Computed values

[DFT (r2SCAN)] Au₄In₃Sb (gold indium antimonide) (space group Pmm2): V/N = 22 Å3/atom
[DFT (r2SCAN)] Ta-Mo compound TaMo₃ (space group P4/nmm): Ta 5d orbital occupancy per atom = 3.8, tantalum 5d band centre (filled states only, Fermi level at zero) = -2.49 eV, Mo 4d orbital occupancy per atom = 5.2, molybdenum 4d band centre (filled states only, Fermi level at zero) = -2.64 eV
[r²SCAN shifted to the HSE06 gap] Sr₂CmSbO₆ (space group P2₁/c): optical absorption edge at 1 μm⁻¹ (direct transitions only) = 4.66 eV, calculated absorption onset relative to the band gap = 0.37 eV, optical absorption edge at 10 μm⁻¹ (direct transitions only) = 5.27 eV, direct absorption coefficient at 589 nm = 0.00 per μm, ideal PCE at 0.5 μm absorber thickness (direct transitions only) = 0.0 %
[DFT (r2SCAN)] La-Pt-Sn compound LaPtSn₃ (space group P2₁/m): plasma frequency ωp = 3.69 eV, RMS Fermi velocity = 6.26 ×10⁵ m/s, resistivity–mean free path product (ρλ) = 24.6 ×10⁻¹⁶ Ω m², smallest intraband plasma frequency = 2.50 eV, largest intraband plasma frequency = 4.44 eV, product of bulk resistivity and mean free path (ρ0λ) along the optimal axis = 17.3 ×10⁻¹⁶ Ω m²
[r²SCAN shifted to the HSE06 gap] Ca₁₁Si₉As₁₆ (space group P1): n(589 nm) at 27° from the b axis = 3.68, refractive index at 28° from [001] at a wavelength of 589 nm = 3.75, principal refractive index at 589 nm (33° from a) = 4.07
[DFT (r2SCAN)] Zr-Ru-Rh-Zn compound ZrRuRhZn (space group Pmmm): shear modulus of elasticity = 77.5 GPa, E = 205 GPa, Poisson ratio = 0.32, volumetric mass density = 9.85 g/cm3, bulk modulus = 192 GPa, universal anisotropy index A^U = 0.33
[r²SCAN+rVV10] Ra₂CdAs₂ (radium cadmium arsenide) (space group Cmc2₁): convex hull distance ΔE_hull = 0.0 meV per atom, cohesive energy = 3.19 eV atom⁻¹, volumetric mass density = 6.85 g/cm3, spin-orbit-corrected formation energy per atom = -1.034 eV atom⁻¹
[r²SCAN + spin-orbit coupling] BaMn2(P2O7)2 (space group P-1): MAE density = 0.81 MJ/m³, anisotropy energy E_ani = 0.72 meV per magnetic atom
[DFT (r2SCAN)] WSrON₂ (space group P2₁/c): V/N = 13 Å3/atom
[DFT (r2SCAN)] Ba2In5Ga3 (space group P-4m2): position of the reflectivity dip = 620 nm, reflectance at the dip = 58 %
[r²SCAN+rVV10] Sc4Te4Se (space group C2/m): reflectivity (450 nm) = 30 %, reflectivity (550 nm) = 34 %, reflectivity (633 nm) = 31 %, reflectivity (650 nm) = 31 %
[r²SCAN+rVV10] BaRhBiSb (space group P4/nmm): saturation magnetic polarisation Js = 0.031 T, spin polarization P at the Fermi energy = -8 %
[DFT (r2SCAN)] Y₂RuAuC (yttrium ruthenium gold carbide) (space group P4/mmm): interband contribution to ε2 at 3 eV = 9.0, interband contribution to ε2 at 5 eV = 6.8
[r²SCAN+rVV10] In₂CuAsSe₂ (space group I4̄m2): real part of the dielectric constant at a wavelength of 633 nm = 9.3, imaginary permittivity ε″ at 633 nm = 4.4
[r²SCAN+rVV10] Tl4GeS4 (space group Cc): electric field gradient Vzz at Ge = -0.78 ×10²¹ V/m², asymmetry parameter of the electric field gradient at Ge = 0.89, magnitude of the Ge quadrupole coupling constant = 3.69 MHz, highest nuclear quadrupole resonance frequency of germanium = 0.573 MHz
[DFT (r2SCAN)] VZnAl2 (space group I-4m2): heat of formation = -0.2 eV atom⁻¹
[r²SCAN+rVV10 shifted to the HSE06 gap] C₁₂H₂₂Er₂O₂₃ (space group P1) (remark: 4f levels left out): optical absorption edge at 1 μm⁻¹ (direct transitions only) = 6.49 eV, calculated absorption onset relative to the band gap = 0.08 eV, optical absorption edge at 10 μm⁻¹ (direct transitions only) = 7.30 eV, direct absorption coefficient at 589 nm = 0.00 per μm, ideal PCE at 0.5 μm absorber thickness (direct transitions only) = 0.0 %
[r²SCAN+rVV10] YbBr₂ (ytterbium bromide) (space group Pnnm): VB1–VB2 splitting = 0.00 eV
[DFT (r2SCAN)] K4LiRh3O8 (space group R-3m): convex hull distance ΔE_hull = 0.0 meV per atom, cohesive energy = 4.10 eV atom⁻¹, volumetric mass density = 4.99 g/cm3
[DFT (r2SCAN)] Ca-Ni-Rh-Sn compound Ca₂NiRhSn₄ (space group Amm2) (remark: metallic, and in good metals electrons carry most of the heat): B/G = 1.90, speed of sound (longitudinal) = 4.17 km/s, shear-wave speed cs = 2.32 km/s, average sound speed v_avg = 2.58 km/s, Debye temperature θD = 275 K, lower limit of lattice thermal conductivity = 0.63 W/m·K
[DFT (r2SCAN)] CuCdVO₄ (copper cadmium vanadium oxide) (space group Cmcm): conduction-band effective mass along c = 3.6 m_e, me* along a = 13 m_e, electron effective mass along the b axis = 29 m_e
[r²SCAN+rVV10] Cs3TlU2Te6 (space group C2/m): heat of formation = -1.1 eV atom⁻¹
[DFT (r2SCAN)] Y-Ag-In compound Y₂Ag₃In (space group Fmmm): real part of the dielectric constant at a wavelength of 633 nm = -8.1, imaginary permittivity ε″ at 633 nm = 13
[DFT (r2SCAN)] 27H-SiC (space group P3m1): dE_g/dP = 0.5 meV/GPa, calculated slope of Eg versus the natural logarithm of volume = -0.11 eV, calculated volume deformation potential of the minimum direct band gap = -0.36 eV, bulk modulus = 228 GPa [measured: SiC (3C, F-43m): pressure slope of the gap -4 meV/GPa (indirect gap, initial slope at zero pressure, corrected for TO(X) phonon shift, optical absorption); SiC (phase not stated): bulk modulus 220 GPa (approximate)]
[DFT (r2SCAN)] Zr2TiBi (space group P4/mmm): net spin moment = 0.0 μB per atom
[DFT (r2SCAN)] La-Ir-Pd-Sn compound La₃Ir₂Pd₂Sn₄ (space group Immm): shortest Ir–Sn bond length = 2.62 Å, shortest Pd–Sn bond length = 2.62 Å, shortest La–Ir bond length = 3.34 Å, shortest La–Pd bond length = 3.42 Å
[DFT (r2SCAN)] Ca₃Ag₂Ge₄ (calcium silver germanide) (space group C2/m): interband contribution to ε2 at 3 eV = 13, interband contribution to ε2 at 5 eV = 6.2
[r²SCAN+U+rVV10] (NH₄)₂CrF₅·6H₂O (space group P3̄c1): electron effective mass = 32.00 m_e
[DFT (r2SCAN)] Li3Ce3MnSe8 (space group R-3m): net spin moment = 0.4 μB per atom
[DFT (r2SCAN)] Zr-Pt-Ga compound Zr₆Pt₇Ga₁₆ (space group Fm3̄m): density of states at the Fermi level = 0.30 per eV per atom
[DFT (r2SCAN)] Er₂MoO₆ (erbium molybdenum oxide) (space group C2/c): conduction-band density-of-states effective mass = 9.0 m_e, effective conduction band density of states (300 K) = 6.8e+20 cm^-3, energy separation to the next conduction band = 0.00 eV, hole eff. mass = 2.2 m_e, density of states effective mass of holes = 5.8 m_e, 300 K effective density of valence-band states NV = 3.5e+20 cm^-3
[DFT (r2SCAN)] La₂Pd₃Ga₄Ge (lanthanum palladium gallium germanide) (space group P4̄m2): heat of formation = -0.8 eV atom⁻¹